rev-vdW-DF2 gives N(ads) on tetragonal WSi₂(112), Si-terminated a shortest bond from adsorbate N to surface Si of 1.73 Å and a shortest bond from adsorbate N to surface W of 2.16 Å.
rev-vdW-DF2 predicts that SiI₂N(CH₃)₂ on the silicon-terminated (021) surface of C49-phase TiSi₂ (lattice parameters a < c < b) (remark: some starts fell apart, so it may be short-lived) has a shortest bond from adsorbate N to surface Si of 2.00 Å, a shortest bond from adsorbate Si to surface Ti of 2.46 Å, a shortest bond from adsorbate Si to surface Si of 2.72 Å, a shortest bond from adsorbate I to surface Si of 2.69 Å, a shortest bond from adsorbate I to surface Ti of 2.95 Å and a longest C-N bond length within the adsorbate of 1.49 Å.
rev-vdW-DF2 predicts that surface-bound CH₃NC(CH₂)NCH₃ on silicon-terminated CoSi₂(111) has a shortest bond from adsorbate N to surface Si of 1.80 Å, a shortest bond from adsorbate N to surface Co of 2.10 Å, a C-C bond length within the adsorbate of 1.35 Å and a longest C-N bond length within the adsorbate of 1.49 Å.
r2SCAN+rVV10 predicts that N2H4 adsorbed on bare NiSi(010), in the setting Pnma, whose b is the shortest axis (coverage 0.89 per nm², intact) (remark: the thin slab distorts; the surface is metastable, as it has a lower form; at best metastable, as a reacted form is lower in r2SCAN+rVV10) has a shortest bond from adsorbate N to surface Si of 1.94 Å, a largest change in N-N bond length on adsorption of 0.021 Å and a largest change in N-H bond length on adsorption of 0.015 Å.